Computed values

F-decorated O vacancy near the interface of amorphous SiO2 on amorphous InGaZnO4 (interface model 2), 2.3 Å from interface 1 on the amorphous InGaZnO4 side
functional: DFT-r2SCAN
remark: one site in one model; the defect moves or rebonds away from this site; an unsure charge correction; a lower structure may be missing; not checked against measurements
binding energy (positive if bound) relative to interstitial F 7.0 Å into the amorphous InGaZnO4 (Fermi level at the VBM of amorphous InGaZnO4): 0.64 eV